Calculated properties

DFT (r2SCAN) gives neutral interstitial H in K2PtCl6-type rubidium hexachlorozirconate (supercell size: 36 atoms, reference: pure elements) a formation energy of 2.50 eV. DFT-PBEsol predicts that a neutral vacancy on the In sublattice (site 2 of 3) in intermetallic Ag4CuIn3 (space group P3m1) (supercell size: 32 atoms, reference: pure elements) (remark: doubtful: the cells may differ in a second way, such as a distortion that only some of them made, so their differences needn't come from the stated change) has a formation energy of 0.44 eV. hybrid DFT (HSE06) gives a neutral vacancy on the Ga sublattice in Ga2S2Se (space group I4_1md) (supercell size: 40 atoms, reference: pure elements) a formation energy of 3.75 eV. N12 predicts that a neutral La interstitial in sodium lanthanum yttrium selenide (Na2LaYSe4) (space group P2/m) (supercell size: 32 atoms, reference: pure elements) (remark: doubtful: it includes the strain energy of another functional's geometry) has a formation energy of 0.61 eV. DFT (LDA) predicts that a neutral O vacancy (4-fold site) in NaO2Br (space group P21/c) (32-atom cell, from the pure elements) (remark: doubtful: it includes the strain energy of another functional's geometry) has a formation energy of 0.42 eV. OFR2 predicts that neutral Te on the Ta site (next to 6 Se) in Ta2W2Se7Te (space group Pm) (supercell size: 24 atoms, reference: pure elements) (remark: doubtful: it includes the strain energy of another functional's geometry) has a formation energy of 4.92 eV. DFT-PBEsol gives neutral Pd on the Fe site in intermetallic MnFePd2Ni4 (space group Pmm2) (supercell size: 32 atoms, reference: pure elements) a formation energy of 0.55 eV. optB88-vdW gives a neutral vacancy on the Hf sublattice (site 4 of 4) in Hf4Se7Te (space group P3m1) (supercell size: 36 atoms, reference: pure elements) (remark: doubtful: it includes the strain energy of another functional's geometry) a formation energy of 7.04 eV. r²SCAN+D3(BJ) predicts that a neutral Pt vacancy (site 3 of 4) in VPt4SSe9 (space group P3m1) (45-atom cell, from the pure elements) has a formation energy of 3.47 eV. MACE-MPA-0 (machine-learned potential) gives a neutral vacancy on the Cd sublattice (site 3 of 3) in cesium lithium cadmium oxide (CsLiCd3O4) (space group Cm) (supercell size: 27 atoms, reference: pure elements) a formation energy of 3.12 eV. DFT (LDA) gives a neutral Li vacancy in Cs2LiBi (space group Cmcm) (32-atom cell, from the pure elements) (remark: doubtful: it includes the strain energy of another functional's geometry) a formation energy of 1.51 eV. PET-OMAD-S (machine-learned potential) gives a neutral vacancy on the Al sublattice (site 2 of 2) in zinc aluminum tin nitride (Zn3Al2Sn3N8) (space group Pm) (supercell size: 32 atoms, reference: pure elements) a formation energy of 6.77 eV. PET-MAD-S 1.6 (machine-learned potential) predicts that a neutral Te interstitial in hafnium platinum palladium telluride (HfPtPd2Te8) (space group P3m1) (supercell size: 36 atoms, reference: pure elements) has a formation energy of 1.08 eV. DFT-PBEsol predicts that a neutral vacancy on the Si sublattice (site 4 of 6) in GeSi6C6Sn (space group Cm) (supercell size: 42 atoms, reference: pure elements) has a formation energy of 5.87 eV. MS-B86bl predicts that a neutral Fe vacancy in Ba3SrFe2O9 (space group P-3m1) (45-atom cell, from the pure elements) (remark: not the ground state; doubtful: it includes the strain energy of another functional's geometry) has a formation energy of 8.17 eV. hybrid DFT (HSE06) gives a neutral vacancy on the Se sublattice in a sheet of AgSeO3 (supercell size: 20 atoms, reference: pure elements) (remark: doubtful: it includes the strain energy of another functional's geometry) a formation energy of 4.54 eV. DFT-PBEsol predicts that neutral Cu on the Ca site in Ca2Cu2PAs (space group P-6m2) (supercell size: 24 atoms, reference: pure elements) has a formation energy of 3.48 eV. PET-OMAD-S (machine-learned potential) gives a neutral vacancy on the In sublattice in intermetallic Pd5In (space group R32) (24-atom supercell, Pd-rich conditions) a formation energy of 1.71 eV. DFT (r2SCAN) gives a neutral vacancy on the Cu sublattice in intermetallic La3Cu (space group Imm2) (36-atom supercell, La-rich conditions) (remark: doubtful: this method may have relaxed the cell to another structure than the given one) a formation energy of 0.35 eV. DFT (r2SCAN) predicts that a neutral vacancy on the Ti sublattice (next to 3 N) in Ti8N4O (space group P-4m2) (supercell size: 26 atoms, reference: pure elements) has a formation energy of 3.00 eV. WC predicts that a neutral Sn interstitial in tin silicide (SnSi5) (space group Cmc2_1) (36-atom supercell, Sn-rich conditions) (remark: doubtful: it includes the strain energy of another functional's geometry) has a formation energy of 0.96 eV. rVV10 predicts that a neutral vacancy on the Pt sublattice (site 1 of 2) in titanium platinum selenide (TiPt4Se10) (space group P-3m1) (supercell size: 45 atoms, reference: pure elements) has a formation energy of 2.69 eV. AM05 gives neutral Pt on the Pd site in platinum palladium fluoride (PtPdF5) (space group C2/c) (supercell size: 28 atoms, reference: pure elements) (remark: doubtful: it includes the strain energy of another functional's geometry) a formation energy of 0.87 eV. r²SCAN+rVV10 predicts that a neutral Mo-on-Co antisite in Mo4Co3 (space group Cmmm) (28-atom cell, Co-rich) has a formation energy of 0.32 eV. BEEF-vdW gives neutral interstitial B in intermetallic Ba3Au2In7 (space group C2/m) (supercell size: 36 atoms, reference: pure elements) (remark: doubtful: it includes the strain energy of another functional's geometry) a formation energy of 2.73 eV. DFT-PBEsol predicts that a neutral vacancy on the Pd sublattice in PdNi3GeSi3 (space group Pm) (supercell size: 32 atoms, reference: pure elements) has a formation energy of 2.00 eV. DFT (r2SCAN) predicts that a neutral vacancy on the Mg sublattice (next to 2 Ag, 5 La, 4 Mg and 1 Rh) in intermetallic Mg4La2RhAg (space group Amm2) (supercell size: 32 atoms, reference: pure elements) has a formation energy of 1.57 eV. DFT-PBEsol gives a neutral vacancy on the W sublattice in intermetallic Ta3W (space group R-3m) (32-atom supercell, W-rich conditions) a formation energy of 3.98 eV. MACE-MPA-0 (machine-learned potential) predicts that neutral Mg on the Ag site in cesium magnesium silver sulfide (CsMgAgS2) (space group Cmme) (supercell size: 30 atoms, reference: pure elements) has a formation energy of -0.08 eV. r²SCAN+SOC predicts that neutral Se on the Sn site (3-fold site) in Sn2Ge2SeTe3 (space group R3m) (supercell size: 32 atoms, reference: pure elements) (remark: doubtful: it includes the strain energy of another functional's geometry) has a formation energy of 1.44 eV. r²SCAN+SOC gives a neutral As vacancy (site 2 of 4) in InGa6As7 (space group I-4m2) (28-atom cell, from the pure elements) (remark: doubtful: it includes the strain energy of another functional's geometry) a formation energy of 3.44 eV. DFT (r2SCAN) gives a neutral vacancy on the vanadium sublattice (site 1 of 4) in intermetallic ZrTa3V8 (space group P3m1) (supercell size: 36 atoms, reference: pure elements) a formation energy of 2.55 eV.